Compound, Space group, Functional, Result
LaZn3Ge, "Cmcm, orthorhombic", DFT-r2SCAN, second-order elastic constant C44 66.2 GPa; second-order elastic constant C55 59.6 GPa; second-order elastic constant C66 67.0 GPa
Ba2CaPd3Sb4, "P-4m2, tetragonal", r²SCAN+rVV10, Ba 5d PDOS at E_F (states/eV/Ba atom) 0.24; Ca 3d PDOS at E_F (states/eV/Ca atom) 0.31; Pd 4d PDOS at E_F (states/eV/Pd atom) 0.37; Sb 5s PDOS at E_F (states/eV/Sb atom) 0.025; Sb 5p PDOS at E_F (states/eV/Sb atom) 0.50
CsNpTe2, "P6_3/mmc, hexagonal", r²SCAN+rVV10, Bader volume averaged over Cs sites 40.2 Å³; Bader volume averaged over Np sites 24.3 Å³; Bader volume averaged over Te sites 49.2 Å³
AgBi2NbO6, "P2_1/c, monoclinic", DFT-r2SCAN, nearest-neighbour bond length d(Nb–O) 1.95 Å; nearest-neighbour bond length d(Bi–O) 2.08 Å; nearest-neighbour bond length d(Ag–O) 2.20 Å
LaPt2Ge, Cmcm, DFT-r2SCAN, formation energy -1.1 eV/atom
Al2Ge2O7, P21/c, DFT-r2SCAN, per-atom electron population of the occupied O(2p) states 5.1; DOS-weighted average of E − E_VBM over occupied O 2p states -2.65 eV
YbPdTl, P-62m, DFT-r2SCAN, plasma energy ħω_p 3.22 eV; root-mean-square Fermi velocity 3.23 ×10⁵ m/s; bulk resistivity × electron mean free path 17.7 ×10⁻¹⁶ Ω m²; lowest plasma frequency ω_p 3.19 eV; max. plasma freq. 3.24 eV; product of resistivity and electron mean free path along the most favourable axis 16.7 ×10⁻¹⁶ Ω m²
Nd2ReC2, "Pnma, orthorhombic", DFT-r2SCAN, bare conduction-electron plasma energy E_p 2.42 eV; lowest principal unscreened plasma frequency 1.95 eV; lowest bulk plasmon energy 15.41 eV; solar absorptance of an opaque sample 53 %; visible light transmission (VLT) through a 10 nm film 31 %; spectral extent of optical hyperbolicity 0.00 eV
LaAu2Si, "Cmcm, orthorhombic", DFT-r2SCAN, mean Bader charge on lanthanum atoms 1.63 e; mean Bader charge on gold atoms -0.85 e; mean Bader charge on silicon atoms 0.07 e
Y6AuTe3Se2, C2/m, r²SCAN+rVV10, N(E_F) 0.30 per eV per atom
SrTaSbO6, "P-31c, trigonal", DFT-r2SCAN, conduction-band density-of-states effective mass 2.3 m₀; effective density of states in the conduction band at 300 K 8.9e+19 cm^-3; energy separation to the next conduction band 0.00 eV; effective mass of holes 7.0 m₀; m_dh* 12 m₀; N_V (300 K) 1e+21 cm^-3
SrAgScSe3, "Pnma, orthorhombic", DFT-r2SCAN, volume 24 Å3/atom
BaCr2(P2O7)2, "P-1, triclinic", r²SCAN+U, second-order elastic constant C45 1.2 GPa; second-order elastic constant C46 -0.7 GPa; second-order elastic constant C56 -2.9 GPa
La2MgNi3Sb4, "P-4m2, tetragonal", DFT-r2SCAN, La 5d PDOS at E_F (states/eV/La atom) 0.26; La 4f PDOS at E_F (states/eV/La atom) 0.10; Ni 3d PDOS at E_F (states/eV/Ni atom) 0.49; Sb 5s PDOS at E_F (states/eV/Sb atom) 0.036; Sb 5p PDOS at E_F (states/eV/Sb atom) 0.24
V3Rh4Zn, "Pmma, orthorhombic", DFT-r2SCAN, net magnetization 0.0 μB per atom
Bi2In3S7, "Cmc2_1, orthorhombic", r²SCAN+rVV10, B_0 60 GPa
TlCa2PuCl8, P2/m, r²SCAN+U, per-atom electron population of the occupied Tl(6s) states 2.0; DOS-weighted average of E − E_VBM over occupied Tl 6s states -3.06 eV; per-atom electron population of the occupied Tl(6p) states 0.7; per-atom electron population of the occupied Pu(6d) states 1.7; per-atom electron population of the occupied Pu(5f) states 5.2; DOS-weighted average of E − E_VBM over occupied Pu 5f states -0.67 eV
Ag3SiS4, Pmn21, DFT-r2SCAN, mean Bader charge on silver atoms 0.49 e; mean Bader charge on silicon atoms 2.68 e; mean Bader charge on sulfur atoms -1.04 e
Ca9Ge3N2, P-3m1, DFT-r2SCAN, N(E_F) 0.45 per eV per atom
Ag2Sc2ZrS6, "P-31m, trigonal", DFT-r2SCAN, convex hull distance ΔE_hull 19 meV per atom; E_coh per atom 4.91 eV/atom; density 4.31 g cm⁻³
CuAg14In, Amm2, DFT-r2SCAN, per-atom electron population of the occupied In(5p) states 2.8; band center ε_5p − E_F of occupied In states -3.41 eV
Li3Mg2UO6, "C2/m, monoclinic", DFT-HSE06, maximum magnitude of the atomic-sphere moment μ(U) 0.87 Bohr magnetons
RbBa2BiO, P4/mmm, DFT-HSE06, calculated minimum direct energy gap 0.52 eV; calculated E_gap with SO coupling 0.00 eV
La5Rh2Au5, "C2/m, monoclinic", DFT-r2SCAN, Bader volume averaged over La sites 22.3 Å³; Bader volume averaged over Rh sites 22.3 Å³; Bader volume averaged over Au sites 29.6 Å³
TaNbWMn, "F-43m, cubic", DFT-r2SCAN, Bader volume averaged over Ta sites 15.3 Å³; Bader volume averaged over Nb sites 14.2 Å³; Bader volume averaged over W sites 19.7 Å³; Bader volume averaged over Mn sites 13.7 Å³
La2AgPtO6, "C2/m, monoclinic", DFT-r2SCAN, magnitude of the Ag spin magnetic moment with spin-orbit coupling 0.34 Bohr magnetons
AgC4N3, "Ima2, orthorhombic", r²SCAN+rVV10, shear modulus 4.2 GPa; modulus of elasticity 12.1 GPa; Poisson's ratio 0.43; density 2.77 g cm⁻³; modulus of hydrostatic compression 21.3 GPa; universal anisotropy index (5G_V/G_R + K_V/K_R − 6) 8.7
Y4GeCSb, "Cmcm, orthorhombic", DFT-r2SCAN, band center ε_2p − E_F of occupied C states -2.74 eV; per-atom electron population of the occupied Sb(5s) states 1.5; band center ε_5s − E_F of occupied Sb states -10.16 eV; per-atom electron population of the occupied Sb(5p) states 3.9; band center ε_5p − E_F of occupied Sb states -3.40 eV
Ag2InPaI8, "P-1, triclinic", r²SCAN+rVV10, per-atom electron population of the occupied Pa(5f) states 1.7; DOS-weighted average of E − E_VBM over occupied Pa 5f states -1.86 eV; per-atom electron population of the occupied I(5p) states 5.2; DOS-weighted average of E − E_VBM over occupied I 5p states -2.57 eV
SrLa2S2F4, I4/mmm, GW (G₀W₀@r²SCAN), calculated minimum direct energy gap 3.63 eV; Z factor at the valence band edge 0.78; Z_CBM 0.81; calculated E_gap with SO coupling 3.58 eV; calculated spin-orbit-corrected direct band-gap energy 3.58 eV
NbIrP, P-62m, DFT-r2SCAN, perceptual lightness L* 77; a* 6; b* (CIELAB color) 5; chroma (C*_ab) 8
LaAuInGa, "F-43m, cubic", DFT-r2SCAN, λ at the reflectance dip 420 nm; reflectance at the dip 48 %